compound; symmetry; case; theory; surface energy γ [J/m2]
LiB2H7; P4122; (102) surface plane; DFT (r2SCAN); 0.1